CuCa2Si (space group No. 38) | DFT (r2SCAN) | modulus of elasticity in shear: 28 GPa | Young's modulus E: 70 GPa